Cu2 Ni5 Ti1 (I4/mmm, #139), neutral missing copper atom (v_Cu), 32-atom supercell, elemental reference states
functional: r2SCAN
formation energy: 1.5 eV

Al1 Lu1 Mg1 O4 (R3m, #160), neutral magnesium antisite on the aluminum site (Mg_Al), 28-atom supercell, elemental reference states
functional: PBEsol+D3(BJ)
remark: doubtful: it includes the strain energy of another functional's geometry
formation energy: 2.7 eV